DFT results

ZrMn6AlSn5 (space group P-6m2) by DFT-r2SCAN -> density of states at the Fermi level with spin-orbit coupling 0.56 per eV per atom
Ga3 Pt2 Y1 (space group P6/mmm, #191) by DFT-r2SCAN -> density of states at the Fermi level with spin-orbit coupling 0.34 per eV per atom
Au1 Fe4 Ti1 (space group F-43m, #216) by DFT-r2SCAN -> density of states at the Fermi level with spin-orbit coupling 0.40 per eV per atom
Sr3Pt4In2 (space group C2/m) by DFT-r2SCAN -> density of states at the Fermi level with spin-orbit coupling 0.48 per eV per atom